Simulation summary

Monte Carlo on r²SCAN's valleys gives triclinic AgMgBe$_{2}$AlTe$_{5}$ (P1, no. 1) (bands: r2scan, direction: fastest, kelvin: 300, field: 100, length: 50) an electron peak velocity v$_{peak}$ of 0.83 10⁷ cm/s, an E-field to attain 90% of max. electron velocity of 120 kV/cm, an electron velocity roll-off from the peak field E$_{p}$ to 2E_p of 14 %, an electron drift velocity v$_{d}$ at E = 100 kV/cm of 0.70 10⁷ cm/s, a mean electron energy ⟨E⟩ (F = 100 kV/cm) of 0.069 eV and an electron v$_{avg}$ from x = 0 to 50 nm under an applied field of 100 kV/cm of 0.69 10⁷ cm/s.